{"compound": "Al₁₈Mg₃Ti₂(100)", "space_group": "Fd3̄m, no. 227", "system": "terminated by 2 Al, with MgAl₄ beneath", "method": "r2SCAN", "electron work function [eV]": 4.0}
{"compound": "AlOSc₃(001)", "space_group": "Cmcm, no. 63", "system": "Sc-terminated, with O beneath", "method": "r2SCAN", "electron work function [eV]": 3.3}
{"compound": "MnPdSb₄(101)", "space_group": "P2/m, no. 10", "system": "Sb-terminated, with Sb and MnPd beneath", "method": "r2SCAN", "electron work function [eV]": 4.8}
{"compound": "AgInScSn(010)", "space_group": "Pmmm, no. 47", "system": "AgSn-terminated, with ScIn beneath", "method": "r2SCAN", "electron work function [eV]": 4.5}
{"compound": "LuNi₂Si₂(001)", "space_group": "I4/mmm, no. 139", "system": "terminated by half a layer of Lu, with Si beneath", "method": "r2SCAN", "electron work function [eV]": 3.1}
{"compound": "AlGa₃Sr₃(001)", "space_group": "C2/m, no. 12", "system": "SrGa-terminated, with SrGa, SrGa and Sr beneath", "method": "r2SCAN", "electron work function [eV]": 2.8}
{"compound": "Ba₄Nb₃O₁₂(0001)", "space_group": "P6₃mc, no. 186", "system": "Ba-terminated, with 3 O and Nb beneath", "method": "r2SCAN", "electron work function [eV]": 5.2}
{"compound": "La₇Pd₃(101̄1)", "space_group": "P6₃mc, no. 186", "system": "LaPd₂-terminated, with 4 La beneath", "method": "r2SCAN", "electron work function [eV]": 2.9}
{"compound": "CsCl-type PdYb(110)", "system": "PdYb-terminated, with PdYb beneath", "method": "r2SCAN", "electron work function [eV]": 3.1}
{"compound": "Pt3Cd", "space_group": "Cmmm", "system": "(110) surface, ending in PtCd over 2 Pt", "method": "r2SCAN", "electron work function [eV]": 4.8}
{"compound": "AlNi₂O₄(110)", "space_group": "Fd3̄m, no. 227", "system": "NiAlO₂-terminated, with NiO₂ beneath", "method": "r2SCAN", "electron work function [eV]": 5.3}
{"compound": "MgRu₂W(110)", "space_group": "Fm3̄m, no. 225", "system": "MgRu2W-terminated, with MgRu2W beneath", "method": "r2SCAN", "electron work function [eV]": 4.5}
{"compound": "Hf2ZrAl", "space_group": "P4/mmm", "system": "(101) surface, ending in HfAl over HfZr", "method": "r2SCAN", "electron work function [eV]": 3.7}
{"compound": "C15 Ni₂Zr(110)", "system": "terminated by half a layer of Ni, with ZrNi beneath", "method": "r2SCAN", "electron work function [eV]": 4.2}
{"compound": "Hf6InN", "space_group": "R-3", "system": "(11-20) surface, ending in Hf over Hf and Hf", "method": "r2SCAN", "electron work function [eV]": 3.7}
{"compound": "VCoB3", "space_group": "Cmcm", "system": "(001) surface, ending in VCoB3 over VCoB3", "method": "r2SCAN", "electron work function [eV]": 5.3}
{"compound": "tetragonal tin monophosphide(110)", "system": "SnP-terminated, with SnP beneath", "method": "r2SCAN", "electron work function [eV]": 4.3}
{"compound": "Te₈V₅(001)", "space_group": "C2/m, no. 12", "system": "terminated by half a layer of V, with Te beneath", "method": "r²SCAN+rVV10", "electron work function [eV]": 5.1}
{"compound": "Al₁₁GaMg₁₇(001)", "space_group": "Cm, no. 8", "system": "terminated by 2 Mg, with 2 Al, Mg, 2 Mg, Mg and GaAl₂ beneath", "method": "r2SCAN", "electron work function [eV]": 3.8}
{"compound": "Ba3Ga4Si2", "space_group": "C2/m", "system": "(20-1) surface, ending in Ga over Si", "method": "r2SCAN", "electron work function [eV]": 3.7}
{"compound": "CoPt₇(100)", "space_group": "Fm3̄m, no. 225", "system": "terminated by 4 Pt, with CoPt₃ beneath", "method": "r2SCAN", "electron work function [eV]": 5.6}
{"compound": "CaPtSr(101)", "space_group": "Pnma, no. 62", "system": "SrPt-terminated, with Sr beneath", "method": "r2SCAN", "electron work function [eV]": 2.7}
{"compound": "RuSiTi(101)", "space_group": "Ima2, no. 46", "system": "TiSi₂-terminated, with Ti beneath", "method": "r2SCAN", "electron work function [eV]": 4.4}
{"compound": "Ga₈Rh₃Y₃(011)", "space_group": "Immm, no. 71", "system": "Ga-terminated, with Rh beneath", "method": "r2SCAN", "electron work function [eV]": 4.3}